We ran r²SCAN on SrCa₃Si₄ [Pmm2] and found that its calculated VBM–CBM gap is 0.00 eV.
When HoFeRu [Imma] is calculated with r²SCAN (remark: 4f moments left out), the highest magnetic moment on any atom is 2.81 Bohr magnetons, the magnetization is 0.63 T, the Fermi-level spin polarization magnitude is 9 % and the energy of the lowest non-ferromagnetic order relative to the ferromagnetic state is 13 meV per magnetic atom.